First-principles data

- CaSnS3 (#62): r²SCAN density 3.783 g/cm3, mean NN distance 2.608 Å, lattice parameter a 7.031 Å, unit-cell parameter b 9.593 Å, unit cell dimension c 6.637 Å, first-shell ⟨d⟩ at the S site 2.630 Å
- LaScN2 (#160): r²SCAN density 5.947 g/cm3, mean NN distance 2.428 Å, lattice parameter a 3.451 Å, unit cell dimension c 68.82 Å, average La-site bond length (6 nearest neighbors) 2.563 Å
- LuYTl2Te3S (Pm): r²SCAN density 6.971 g/cm3, mean NN distance 2.998 Å, lattice parameter a 7.436 Å, unit-cell parameter b 4.305 Å, unit cell dimension c 8.486 Å, interaxial angle β in the conventional cell 107.5 degrees
- Ba7CaCd2 (#1): r²SCAN density 3.960 g/cm3, mean NN distance 3.525 Å, lattice parameter a 7.917 Å, unit-cell parameter b 8.189 Å, unit cell dimension c 8.559 Å, average distance d_avg from Ca to the 2 nearest atoms 3.346 Å